Calculated properties

the V_O+H complex in a-InNbO with In:Nb = 5:1 (charge +1, with H bonded to In at 1.95 Å, In at 1.95 Å, and 2.54 Å from the nearest O) was studied in r2SCAN (remark: a learned potential made the glass; this method's wavenumbers just missed their lab check), where its maximum harmonic vibrational wavenumber of H equals 1304 1/cm and its Bader charge of H equals -0.43 e.
Within DD-PBE0 on HSE06 geometries, the arsenic–fluorine complex (As_N–F_i) in hexagonal GaN (charge 0, spin 1/2, about Cs symmetry, nucleus: N with 4 Ga at 1.92 to 1.98 Å, 3.17 Å from the atom with the most spin) (remark: this charge is never the stable one) is found to have an a_iso(¹⁴N) of 15.4 MHz, a ¹⁴N anisotropic hyperfine constant b (A∥ = a + 2b) of 5.30 MHz, a ¹⁴N quadrupole coupling constant e²qQ/h of 0.47 MHz and an integrated spin magnetization in the atom's Voronoi volume of 0.101 electrons.
Ge-substituted BP (F-43m, P-site dopant fraction 3.12%, dopant concentration 1.3×10²¹ cm⁻³) (periodic array of neutral dopants, at the undoped r2SCAN lattice, no spin-orbit coupling) was studied in HSE06 on r2SCAN geometries (remark: not checked against measurements), where its distance of EF below the VB edge equals 0.336 eV and its conduction band minimum relative to the Fermi level equals 2.138 eV.
An iridium substitutional on gallium in cubic GaAs (charge +1, 1 unpaired electron, no free-carrier scattering, 1e20 defects/cm³) was studied in HSE06 (partly with r2SCAN force constants) + T-matrix and Boltzmann transport (remark: the same calculation in r2SCAN missed its lab check on dopants that give free carriers; the defect's scattering is probably a little low; leaves out scattering by the defect's spin or reorientation; rough, as its electronic state depends on the k-points), where its phonon thermal conductivity kph at room temperature for a Casimir length of 20 nm equals 5.15 W/m-K, its phonon thermal conductivity kph at room temperature for a Casimir length of 100 nm equals 8.79 W/m-K and its phonon thermal conductivity kph at room temperature for a Casimir length of 1000 nm equals 11.7 W/m-K.
Within RPBE ΔSCF on r2SCAN+rVV10 geometries, an I atom (in I3Ti; bonded to Ti) of reacted TiI4 (split into I3Ti (on Ir and O) and I (on Ir)) on Ir(111) surface with a 1/4 ML (2×2) oxygen overlayer in fcc hollow sites (coverage 0.98 per nm²) (remark: not checked against measurements; other products may be lower) is found to have a core-level I 3d5/2 binding-energy shift (relative to I bonded to Ti in gaseous titanium tetraiodide, after adding the adsorbate-free surface's work function) of -2.02 eV.
The calcium–magnesium complex (Ca_Al–Mg_Al) in α-Al2O3 (in its lowest form at each charge) was studied in DD-r2SCAN (remark: the supercell may bias an open shell's anisotropy; not checked against measurements), where its dE_f/dε_∥ ((001) biaxial strain, tension positive, charge state -1, EF = E_VBM) equals -585 meV/%, its strain sensitivity of the defect formation energy under [100] uniaxial tensile stress, signed minimum over orientations (q = -1, Fermi level at VBM) equals -254 meV/% and its max ∂E_form/∂ε for [100] uniaxial stress, tension positive, maximum taken over orientations, charge state q = -1, εF = VBM equals -175 meV/%.
A gold substitutional on calcium in alpha-CaF2 was studied in r2SCAN (remark: this charge state isn't settled), where its dNN(Au–F) at q = +2 equals 1.97 Å, its Δr(Au) from the lattice site, q = +2 equals 0.00 Å, its dNN(Au–F) at q = +1 equals 1.99 Å and its Δr(Au) from the lattice site, q = +1 equals 0.00 Å.
The etch step (*Ge)SiCl3 + Cl(g) → *Ge• + SiCl4(g) (Cl• breaking the last Si-Ge back bond, from the Si side) on Ge(111), with one H on each top Ge atom (1.25 nm² cell) was studied in HSE06-D3(BJ)//r2SCAN+rVV10 (remark: not checked against measurements; its electronic state is in doubt; without the halogen atom's spin-orbit coupling), where its overall reaction energy, separated reactants to separated products equals -1.19 eV and its reaction energy before product desorption, relative to the separated reactants equals -1.61 eV.
An O atom (neighbours Ga at 1.85 Å (which has 4 O), Ga at 1.87 Å (4 O), In at 2.28 Å (6 O); 2.49 Å from the defect) at an O vacancy (charge 0; the missing O was bonded to 2 Ga and 1 Zn; nearest metals Ga at 1.6 Å, Zn at 1.7 Å, Ga at 2.2 Å, Ga at 2.6 Å and In at 3.3 Å) in amorphous InGaZnO_x (In/Ga/Zn molar ratio 1/4/1) (1 eV broadening, energy scale calibrated to ZnO's measured peak) was studied in r2SCAN with half a core hole (remark: such values missed their lab check; a learned potential made the glass), where its photon energy at which the O K-edge absorption cross section first reaches 0.25 Mb equals 531.90 eV, its intensity-weighted mean energy of the O K-edge absorption (528–548 eV) equals 538.76 eV, its oxygen K-edge absorption peak energy (1st of 4 peaks) equals 534.3 eV, its E_peak (O K-edge XAS, 2nd of 4 peaks) equals 537.1 eV, its position of the 3rd of 4 oxygen K-edge X-ray absorption peaks equals 539.4 eV and its photon energy of the 4th of 4 absorption maxima at the oxygen K edge equals 542.3 eV.
Within r2SCAN, a Zn atom (neighbours O at 1.89, 1.92, 1.99 and 2.03 Å; nearest metal Zn at 2.68 Å; 2.38 Å from the defect) at interstitial H (charge +1; as a hydroxyl; nearest metals Zn at 2.4 Å, Zn at 2.4 Å, Zn at 2.5 Å, Zn at 2.6 Å and In at 2.6 Å) in amorphous InZnO_x (In/Zn = 1/2) (remark: not checked against measurements; a learned potential made the glass; without the cell's charged background, about 0.2 eV higher per unit of positive charge; with the core hole its sign may differ) is found to have an initial-state Zn 1s core-level binding energy shift relative to the Zn average in the defect-free film of 0.47 eV and a defect-induced initial-state shift in the Zn 1s binding energy of the same atom of 0.41 eV.
Within r2SCAN-D4/SMD//B3LYP-D4, the aqueous cleavage of the Ge-Ge bond of GeH2(GeH3)-GeH3 (a cluster model of germanium) by HF2⁻ (2 further explicit waters, etchant at 1 mol/L, direct path with no adduct) (remark: this method missed its lab check; a lower path may exist; ωB97M-V's barriers for Ge and SiGe are far above those from measured etch rates) is found to have a Gibbs free energy barrier at 25 °C (largest rise from the reactants or any preceding minimum) of 150.8 kJ mol⁻¹ and a decadic logarithm of the Eyring–Polanyi rate per bond in s⁻¹ at 25 °C with etchant at 1 mol dm⁻³ of -13.6.
Within binary-encounter-Bethe (BEB) theory on G0W0 levels//ωB97X-D3(BJ), gaseous Ge(SH) (name: (sulfanyl)germanium) (remark: not checked against measurements) is found to have a 50 eV total electron ionisation (EI) cross-section of 8.76 Å², a 70 eV total electron ionisation (EI) cross-section of 8.52 Å², a 100 eV total electron ionisation (EI) cross-section of 7.72 Å², a 200 eV total electron ionisation (EI) cross-section of 5.53 Å², a 500 eV total electron ionisation (EI) cross-section of 3.00 Å² and a 1000 eV total electron ionisation (EI) cross-section of 1.76 Å².
Within HSE06 ΔSCF on r2SCAN geometries, an In atom (neighbours O at 2.14, 2.17, 2.19, 2.23, 2.30 and 2.34 Å; nearest metal In at 3.10 Å; 2.68 Å from the defect) at interstitial H (charge +1; as a hydroxyl; nearest metals In at 2.4 Å, In at 2.4 Å, In at 2.7 Å, Ga at 2.7 Å and Ga at 2.9 Å) in amorphous InGaO_x (In/Ga = 2/1) (remark: not checked against measurements; a learned potential made the glass; without the cell's charged background, about 0.2 eV higher per unit of positive charge) is found to have a ΔBE(In 3d) relative to the In mean in the defect-free film of 0.22 eV.
A Zn atom (bonded to 4 O at 1.98 to 2.04 Å) in amorphous InZnO_x (In/Zn = 1/5) (defect-free, quenched sample 6) was studied in HSE06 on r2SCAN geometries (remark: such values missed their lab check; a learned potential made the glass), where its ⁶⁷Zn quadrupole coupling constant (C_Q) equals 15.5 MHz.
Within rev-vdW-DF2, the band of the torsion of OH bonded to Si (mixed with the bend of OH bonded to Si and Ta; torsion of OH bonded to Ta; the lower in wavenumber of 2 such; 2 modes per cell) at the reacting site before the step Ta-O-H* + HfCl4 → Ta-O-HfCl3* + HCl (earlier: TaCl5 binds at O-H and loses Cl as HCl, then H2O replaces the grafted group's Cl with OH, releasing HCl (four times)) on OH-terminated α-cristobalite SiO2(101) with 4.9 single Si-OH groups per nm² (1.6 nm² cell) (remark: not checked against measurements; less sure, as it couples to atoms that were held) is found to have an integrated IR absorption intensity per cell, polarised along the surface normal of 9.4 km/mol.
the reaction Mo(CH2CHCH2)Cp(CO)2* → Mo(cyclo[CCHCHCHCH])(CH2CHCH2)(CO)2* + H* on Mo(110) precovered with 11.4 O per nm² (1.75 nm² cell) was studied in RPBE//rev-vdW-DF2 (remark: the layer has a lower arrangement that the search missed; the layer rearranges into a higher form than its reference, and a lower one may exist), where its TS energy vs. gas-phase reactant equals 3.67 eV.
aluminum at the coincidence-site-lattice interface between ruthenium (0001) and titanium (0001) (one solute atom per 1.01 nm², matched at 16:13 surface cells, rotated by 13.9°, Ti strained by 2.2% and 2.2%) was studied in PBEsol (remark: the same calculation in r2SCAN missed its lab check; an idealized interface, with no sites tried inside the Ti; the conductor would break within itself first), where its solute-induced change in the work of separation per solute atom in the Rice-Wang model, solute on the Ti side after fracture (negative = embrittling) equals 0.95 eV.
Ca on Hf's site next to interstitial Cu in monoclinic HfO2 (P21/c) (charge 0, spin 1/2, about C1 symmetry) was studied in DD-PBE0 on HSE06 geometries, where its sum of Ca atomic spin populations equals 0.00 electrons, its sum of Cu atomic spin populations equals 0.64 electrons, its sum of Hf atomic spin populations equals 0.00 electrons and its sum of O atomic spin populations equals 0.37 electrons.
the vapor-phase oxidative addition (OA) step RuH2(PF3)3 + HI → RuH3I(PF3)3 was studied in r2SCAN-D4 on a saddle from the learned potential OrbMol-v2 (remark: not checked against measurements; DFT didn't confirm this saddle), where its zero-point-exclusive TS energy relative to the reactants at infinite separation (S = 0 path, elementary step 2 of 2) equals -90.1 kJ mol⁻¹.
a shorted capacitor of polar (Pca21) Hf0.5Zr0.5O2 (111) between Ir(111) electrodes (6 cation planes thick, ordered alloy, fcc Ir strained to fit the film, abrupt single-domain model, polarization counted from cubic fluorite, with 1/2 F added for each outermost cation at its top interface, at the bottom electrode) was studied in PBEsol on r2SCAN+rVV10 geometries (remark: the same calculation in r2SCAN+rVV10 missed its lab check; includes any change in the interface's bonding), where its switching-induced shift of the electron injection barrier (P away from minus toward the electrode) equals -0.12 eV.
Within HSE06, P on In's site near the interface of pseudomorphic In0.5Ga0.5As on InP(001) (3.8 Å into the InP from interface 1, at a site bonded to 4 P) (remark: one site in one model; one charge is only metastable; this method missed its lab check) is found to have a vertical transition level relative to the valence band maximum of In0.5Ga0.5As, q = +1 → 0 of 0.76 eV, a structural relaxation energy after vertical charging, q = +1 to q = 0 of 0.22 eV, a vertical transition level relative to the valence band maximum of In0.5Ga0.5As, q = 0 → +1 of 0.33 eV, a structural relaxation energy after vertical charging, q = 0 to q = +1 of 0.21 eV and a mass-weighted atomic displacement on charge capture or emission, ΔQ (+1/0) of 3.9 amu^½ Å.
Within PBEsol, monoclinic (P21/c) ZrO2 with La on 12.5% of the cation sites and Mo on 6.25% of the cation sites (stress-free, one quasi-random Zr26La4Mo2O64 cell) (remark: not checked against measurements; the monoclinic phase is strongly distorted) is found to have an energy relative to the polar o-phase (Pca2_1) of -27.2 meV per formula unit.
Within HSE06 on r2SCAN geometries, a Zn atom (bonded to 4 O at 1.95 to 2.01 Å) in amorphous In-Ga-Zn oxide (In:Ga:Zn = 5:1:6) (defect-free, quenched sample 5) (remark: such values missed their lab check; a learned potential made the glass) is found to have a ⁶⁷Zn quadrupole coupling constant (C_Q) of 11.6 MHz.
An ordered monolayer of the sulfonic acid C10H5F17O3S (R-SO3H → RSO3* + H*, R = 1H,1H,2H,2H-perfluorodecyl, H* on a surface anion) on pristine anatase TiO2(101) was studied in r2SCAN+rVV10 on rev-vdW-DF2 geometries (remark: not checked against measurements; a small difference, which magnifies errors), where its incremental reaction energy per added molecule (2.07 → 2.58 nm⁻², negative if exothermic) equals -3.1 eV and its incremental reaction energy per added molecule (2.58 → 3.45 nm⁻², negative if exothermic) equals -2.4 eV.
N on O's site next to Nb on Sn's site in rutile SnO2 (P42/mnm) (in its lowest form at each charge) was studied in HSE06 (remark: not checked against measurements), where its relaxation volume of the defect with charge 0 equals 0.0 Å3, its strain derivative of the formation energy in charge state 0 under tensile biaxial strain in the (001) plane equals -14 meV/% and its dE_f/dε (uniaxial stress ∥ [100], tensile ε > 0, q = 0) equals -3 meV/%.
Within r2SCAN+rVV10, the band of the bend of CH bonded to two C and O (2 modes per cell) at the reacting site after the step AlMe2(OiPr) → AlMe(OiPr)* + Me* on bare Ru(0001) (1.0 nm² cell) (remark: such values missed their lab check in r2SCAN+rVV10; the product may have lower forms) is found to have an intensity-weighted ⟨ν̃_harm⟩ of 1344 1/cm.
The reaction H* + H* → H2(g) (recombinative desorption) at two bonded surface atoms (In-H and N-H) on otherwise clean InN(11-20) (1.40 nm² cell) was studied in transition-state theory on rev-vdW-DF2//r2SCAN+rVV10 (remark: r2SCAN+rVV10 missed its lab check on barriers), where its log10[k(400 °C)/s⁻¹] equals -1.1, its log10[k(550 °C)/s⁻¹] equals 1.5 and its log10[k(700 °C)/s⁻¹] equals 3.3.
Within r2SCAN + T-matrix and Boltzmann transport, an arsenic interstitial defect in 3C-GaP (charge -1, no free-carrier scattering, 1e20 defects/cm³) (remark: this method missed its lab check on dopants that give free carriers; the defect's scattering is probably a little low) is found to have a lattice thermal conductivity reduction at room temperature of 77 % and an additional thermal resistivity at room temperature of 33 m K/kW.
the reaction Mo((CH3)3CN)2(N(CH3)2)2* → Mo(CH3C(CH2)(CH3)N)((CH3)3CN)(N(CH3)2)2* + H* on Mo/Si-terminated tetragonal MoSi2(110) was studied in harmonic transition-state theory on r2SCAN+rVV10//rev-vdW-DF2 (remark: the same calculation in rev-vdW-DF2 missed its lab check on barriers), where its log10 of the forward rate constant in s⁻¹ at 200 °C equals 3.7, its log10 of the forward rate constant in s⁻¹ at 300 °C equals 5.2, its log10 of the forward rate constant in s⁻¹ at 400 °C equals 6.3, its log10 of the reverse rate constant in s⁻¹ at 300 °C, per site at unit coverages equals 3.4 and its log10 of the reactive sticking coefficient at 300 °C equals 0.0.
Within HISS, an osmium substitutional on magnesium in cubic MgO (Fm-3m, #225) (net spin 0 μB at charge 0 and 1 μB at charge -1) (remark: this method missed its lab check) is found to have an acceptor level (−/0) above Ev of 7.29 eV and an acceptor level (−/0) below Ec of 0.52 eV.
Within r2SCAN+rVV10, perovskite (CaTiO3)_8 containing 4 Ca-site Ba and 4 Ti-site Hf (one quasi-random cell, stress-free, space group P1) (remark: not checked against measurements) is found to have a calculated band gap of 3.0 eV.
W solute at the Rh(111)∥bcc-Ta(110) CSL interface (substituting on the most compressed Rh site, one solute atom per 0.75 nm², matched at 6:5 surface cells, rotated by 19.5°, Ta strained by -0.4% and -2.4%) was studied in r2SCAN (remark: not checked against measurements; an idealized interface, with no sites tried inside the Ta), where its segregation energy ΔE_seg from a bulk Rh substitutional site (negative if bound) equals 0.16 eV.